Computed values

Formula, Symmetry, Method, Volume by the RPA [Å³ per atom]
orthorhombic BaMgSe₂, "Cmcm, No. 63", the RPA on the volume (on r²SCAN's orbitals), 29.41
orthorhombic W₂B₃, "Imm2, No. 44", the RPA on the volume (on r²SCAN's orbitals), 9.67
MnCu5, C2/m, the RPA on the volume (on r²SCAN's orbitals), 12.22
hexagonal ThNi₂H₆, "P6/mmm, No. 191", the RPA on the volume (on r²SCAN's orbitals), 7.92
tetragonal AgIn₂AsSe₂, "I4̄m2, No. 119", the RPA on the volume (on r²SCAN's orbitals), 27.87
Cd2ZnSe3, Imm2, the RPA on the volume (on r²SCAN's orbitals), 26.37
monoclinic AgInTeSe, "Cc, No. 9", the RPA on the volume (on r²SCAN's orbitals), 30.46
orthorhombic BaCoSi₂, "Pmmn, No. 59", the RPA on the volume (on r²SCAN's orbitals), 20.32